- the reaction NHN* → NH* + N* on Ru(0001): harmonic transition-state theory on RPBE//rev-vdW-DF2 log10 of the forward rate constant in s⁻¹ (200 °C) 5.6, log10 of the forward rate constant in s⁻¹ (300 °C) 6.9, log10 of the forward rate constant in s⁻¹ (400 °C) 7.9, log10 of the backward rate constant in s⁻¹ (300 °C, per site at unit coverages) -11.4